Computed values

r2SCAN+rVV10 shifted to the HSE06 gap run on monoclinic Br6K2Na3Tl (space group C2/m, No. 12) finished: optical absorption edge at 1 μm⁻¹ (direct transitions only) = 4.63 eV, calculated onset energy in excess of the band gap Eg = 0.28 eV, optical absorption edge at 10 μm⁻¹ (direct transitions only) = 4.90 eV, α at 589 nm (direct transitions only) = 0.00 per μm, ideal solar cell efficiency for a 0.5 μm thick absorber with direct absorption only = 0.0 %